formula & space group & case & method & remark & result \\
\hline
NaBiS$_2$ & C2/c & - & r²SCAN+rVV10 & - & elastic shear modulus 31 GPa; Young's modulus of elasticity 76 GPa \\
CuZn$_7$Al$_7$GeP$_8$S$_8$ & Cm & - & r²SCANh & - & calculated energy gap including spin-orbit interaction 1.56 eV; volumetric mass density 3.37 g/cm³; signed distance to the hull of all other phases (positive above) 20 meV/atom \\
LuY$_4$Co$_4$Al$_3$ & Pm & - & r²SCAN & - & E$_f$ -0.27 eV per atom \\
(312)-oriented Mg$_8$Zn$_3$GaSe$_{12}$ surface & Cm & - & r²SCAN & - & E$_{surf}$ 0.46 J m-2 \\
ZnZrSn5O13 & C2/m & (601) surface & r²SCAN & - & E$_{surf}$ 1.37 J m-2 \\
(011)-oriented Sr$_2$InAlO$_5$ surface & Ima2 & - & r²SCAN & may be polar & E$_{surf}$ 1.40 J m-2 \\
Y$_4$NiV$_3$O$_{16}$ & C222 & - & r²SCAN+U & - & elastic shear modulus 48 GPa; Young's modulus of elasticity 128 GPa \\
(211)-oriented CsMgF$_3$ surface & Pm$\bar{3}$m & - & r²SCAN+rVV10 & - & IP 7.63 eV \\
(0001)-oriented Cs$_2$Sc$_3$O$_2$N$_2$ surface & P$\bar{3}$m1 & - & r²SCAN+rVV10 & - & E$_{vac}$ − E$_F$ 2.08 eV \\
KNaP2 & P212121 & - & r²SCAN & - & volume per atom 25.2 A^3/atom \\
Cs$_2$PdS & Cmcm & - & HSE06 & - & E$_f$ -0.81 eV per atom \\
TlZr2S4 & P21/m & - & r²SCAN & - & total magnetic moment per atom 0.00 μ_B/atom \\
(010)-oriented MnGeO$_4$ surface & Cmmm & - & r²SCAN+rVV10 & - & electron affinity at the semilocal level 6.48 eV; semilocal ionization energy 7.91 eV \\
CsK3Ba8O10 & P-3m1 & - & r²SCAN+rVV10 & - & total magnetic moment per atom 0.00 μ_B/atom \\
Th$_2$SnO$_5$ & P4/nmm & - & HSE06 & - & volume per atom 15.6 A^3/atom \\
(20$\bar{1}$)-oriented Pr$_4$PdO$_7$ surface & C2/m & - & r²SCAN+rVV10 & the crystal distorts in a learned potential; 4f levels left out & electron affinity at the semilocal level 3.92 eV; semilocal ionization energy 4.72 eV \\